First-principles data

| crystal | space group | theory | remark | E_form [eV atom⁻¹] |
|---|---|---|---|---|
| Mg₂Sc₂Pd₃Pt₉ | #139 | MACE-MPA-0 (machine-learned potential) | - | -0.80 |
| Cu₅GaAl₂ | #139 | r²SCAN+SOC | doubtful: it includes the strain energy of another functional's geometry | -0.17 |